First-principles data

crystal, symmetry, theory, result
rhombohedral KCd₂AtO₆, "R3, no. 146", r2SCAN, number of electrons in occupied 3p states per K atom 6.0; occupied K 3p band center relative to the valence band maximum -10.92 eV; number of electrons in occupied 4d states per Cd atom 9.9; occupied Cd 4d band center relative to the valence band maximum -6.29 eV; number of electrons in occupied 6p states per At atom 1.6; occupied At 6p band center relative to the valence band maximum -5.12 eV
Sc4Co3Ir, Pmmm, r2SCAN, number of electrons in occupied 3d states per Sc atom 2.0; EF-referenced center of mass of the occupied Sc 3d partial DOS -2.03 eV; number of electrons in occupied 3d states per Co atom 7.9; EF-referenced center of mass of the occupied Co 3d partial DOS -1.81 eV; number of electrons in occupied 5d states per Ir atom 8.1; EF-referenced center of mass of the occupied Ir 5d partial DOS -2.97 eV
trigonal CsNaPaCl₆, "P3̄1c, no. 163", r²SCAN+rVV10, number of electrons in occupied 5p states per Cs atom 6.0; occupied Cs 5p band center relative to the valence band maximum -8.65 eV; number of electrons in occupied 6d states per Pa atom 2.1; number of electrons in occupied 5f states per Pa atom 1.8; occupied Pa 5f band center relative to the valence band maximum -1.63 eV; number of electrons in occupied 3p states per Cl atom 5.4
orthorhombic YSc₃Zr₂, "Cmcm, no. 63", r2SCAN, number of electrons in occupied 4d states per Y atom 2.3; EF-referenced center of mass of the occupied Y 4d partial DOS -1.01 eV; number of electrons in occupied 3d states per Sc atom 1.8; EF-referenced center of mass of the occupied Sc 3d partial DOS -0.89 eV; number of electrons in occupied 4d states per Zr atom 3.1; EF-referenced center of mass of the occupied Zr 4d partial DOS -1.18 eV
orthorhombic Y₂FeNiAl₄, "Amm2, no. 38", r2SCAN, number of electrons in occupied 4d states per Y atom 2.2; EF-referenced center of mass of the occupied Y 4d partial DOS -2.11 eV; number of electrons in occupied 3d states per Fe atom 6.8; EF-referenced center of mass of the occupied Fe 3d partial DOS -2.21 eV; number of electrons in occupied 3d states per Ni atom 8.9; EF-referenced center of mass of the occupied Ni 3d partial DOS -2.12 eV
TlCuScSe3, P21/m, r²SCAN+rVV10, number of electrons in occupied 4p states per Se atom 4.7; EF-referenced center of mass of the occupied Se 4p partial DOS -2.39 eV
monoclinic BaLa₈Ir₄, "C2/m, no. 12", r2SCAN, number of electrons in occupied 5p states per Ba atom 5.9; EF-referenced center of mass of the occupied Ba 5p partial DOS -14.67 eV; number of electrons in occupied 5d states per La atom 2.1; EF-referenced center of mass of the occupied La 5d partial DOS -2.15 eV; number of electrons in occupied 4f states per La atom 0.2; EF-referenced center of mass of the occupied La 4f partial DOS -2.41 eV
hexagonal Ba₂Pd₁₂Si₇, "P6̄, no. 174", r2SCAN, number of electrons in occupied 5p states per Ba atom 5.9; EF-referenced center of mass of the occupied Ba 5p partial DOS -13.03 eV; number of electrons in occupied 4d states per Pd atom 9.3; EF-referenced center of mass of the occupied Pd 4d partial DOS -3.65 eV; number of electrons in occupied 3p states per Si atom 2.9; EF-referenced center of mass of the occupied Si 3p partial DOS -3.75 eV
orthorhombic CsCdZnF₆, "Imma, no. 74", r2SCAN, number of electrons in occupied 2p states per F atom 5.7; EF-referenced center of mass of the occupied F 2p partial DOS -2.11 eV
tetragonal YNi₂GaSi, "P4/nmm, no. 129", r2SCAN, number of electrons in occupied 4p states per Ga atom 2.4; EF-referenced center of mass of the occupied Ga 4p partial DOS -3.22 eV; number of electrons in occupied 3p states per Si atom 3.1; EF-referenced center of mass of the occupied Si 3p partial DOS -3.48 eV
monoclinic C₁₂H₁₂N₂S₂, "P2₁/c, no. 14", r²SCAN+rVV10, number of electrons in occupied 2p states per C atom 2.8; occupied C 2p band center relative to the valence band maximum -5.06 eV; number of electrons in occupied 1s states per H atom 0.7; occupied H 1s band center relative to the valence band maximum -5.72 eV; number of electrons in occupied 2p states per N atom 3.6; occupied N 2p band center relative to the valence band maximum -3.45 eV
monoclinic Hf₆Ni₂S, "C2/m, no. 12", r2SCAN, number of electrons in occupied 5d states per Hf atom 3.1; EF-referenced center of mass of the occupied Hf 5d partial DOS -2.08 eV; number of electrons in occupied 3d states per Ni atom 8.8; EF-referenced center of mass of the occupied Ni 3d partial DOS -2.64 eV; number of electrons in occupied 3p states per S atom 4.4; EF-referenced center of mass of the occupied S 3p partial DOS -6.27 eV
monoclinic C₄H₁₀Cl₂N₆O₄Zn, "P2₁/c, no. 14", r²SCAN+rVV10, number of electrons in occupied 2p states per N atom 4.1; occupied N 2p band center relative to the valence band maximum -5.16 eV; number of electrons in occupied 1s states per H atom 0.5; occupied H 1s band center relative to the valence band maximum -7.41 eV; number of electrons in occupied 3p states per Cl atom 5.7; occupied Cl 3p band center relative to the valence band maximum -0.86 eV
orthorhombic ScRuCuIn, "Pmmm, no. 47", r2SCAN, number of electrons in occupied 5s states per In atom 1.1; EF-referenced center of mass of the occupied In 5s partial DOS -6.72 eV; number of electrons in occupied 5p states per In atom 2.5; EF-referenced center of mass of the occupied In 5p partial DOS -3.35 eV
monoclinic Sc₆CP₂Se₃, "C2/m, no. 12", r2SCAN, number of electrons in occupied 3d states per Sc atom 1.8; EF-referenced center of mass of the occupied Sc 3d partial DOS -3.28 eV; number of electrons in occupied 2p states per C atom 3.5; EF-referenced center of mass of the occupied C 2p partial DOS -2.48 eV; number of electrons in occupied 3p states per P atom 4.1; EF-referenced center of mass of the occupied P 3p partial DOS -3.44 eV
Mn20Si12C, P2/m, r2SCAN, number of electrons in occupied 3d states per Mn atom 5.9; EF-referenced center of mass of the occupied Mn 3d partial DOS -2.48 eV; number of electrons in occupied 3p states per Si atom 3.1; EF-referenced center of mass of the occupied Si 3p partial DOS -4.35 eV; number of electrons in occupied 2p states per C atom 3.4; EF-referenced center of mass of the occupied C 2p partial DOS -5.02 eV
Mg3Ag4Ga, Immm, r2SCAN, number of electrons in occupied 4d states per Ag atom 9.9; EF-referenced center of mass of the occupied Ag 4d partial DOS -5.23 eV; number of electrons in occupied 4s states per Ga atom 1.7; EF-referenced center of mass of the occupied Ga 4s partial DOS -6.22 eV; number of electrons in occupied 4p states per Ga atom 3.3; EF-referenced center of mass of the occupied Ga 4p partial DOS -2.74 eV
orthorhombic Sc₅In₂Te₂, "Cmce, no. 64", r2SCAN, number of electrons in occupied 5s states per Te atom 1.7; EF-referenced center of mass of the occupied Te 5s partial DOS -12.62 eV; number of electrons in occupied 5p states per Te atom 4.6; EF-referenced center of mass of the occupied Te 5p partial DOS -4.32 eV
orthorhombic Y₂FeIr₄B₄, "Fmmm, no. 69", r2SCAN, number of electrons in occupied 4d states per Y atom 2.0; EF-referenced center of mass of the occupied Y 4d partial DOS -3.23 eV; number of electrons in occupied 3d states per Fe atom 6.9; EF-referenced center of mass of the occupied Fe 3d partial DOS -1.61 eV; number of electrons in occupied 5d states per Ir atom 7.8; EF-referenced center of mass of the occupied Ir 5d partial DOS -3.88 eV
trolleite (Al₄(PO₄)₃(OH)₃), -, r2SCAN, number of electrons in occupied 3p states per Al atom 0.7; occupied Al 3p band center relative to the valence band maximum -4.97 eV; number of electrons in occupied 1s states per H atom 0.3; occupied H 1s band center relative to the valence band maximum -5.80 eV; number of electrons in occupied 3p states per P atom 1.1; occupied P 3p band center relative to the valence band maximum -5.38 eV
CrVO4-type InPO4, Cmcm, r2SCAN, number of electrons in occupied 2p states per O atom 5.0; occupied O 2p band center relative to the valence band maximum -2.95 eV
rhombohedral Ba₄NiOs₂O₁₂, "R3̄m, no. 166", r²SCAN+U, number of electrons in occupied 5p states per Ba atom 5.9; EF-referenced center of mass of the occupied Ba 5p partial DOS -11.87 eV; number of electrons in occupied 3d states per Ni atom 8.1; EF-referenced center of mass of the occupied Ni 3d partial DOS -4.26 eV; number of electrons in occupied 5d states per Os atom 4.8; EF-referenced center of mass of the occupied Os 5d partial DOS -6.45 eV
tetragonal Ni₂RuRh₅, "I4/mmm, no. 139", r2SCAN, number of electrons in occupied 3d states per Ni atom 8.7; EF-referenced center of mass of the occupied Ni 3d partial DOS -2.23 eV; number of electrons in occupied 4d states per Ru atom 7.2; EF-referenced center of mass of the occupied Ru 4d partial DOS -2.95 eV; number of electrons in occupied 4d states per Rh atom 8.2; EF-referenced center of mass of the occupied Rh 4d partial DOS -3.07 eV
orthorhombic nickel disilicide, "Cmce, no. 64", r2SCAN, number of electrons in occupied 3d states per Ni atom 8.9; EF-referenced center of mass of the occupied Ni 3d partial DOS -3.80 eV; number of electrons in occupied 3p states per Si atom 2.8; EF-referenced center of mass of the occupied Si 3p partial DOS -5.47 eV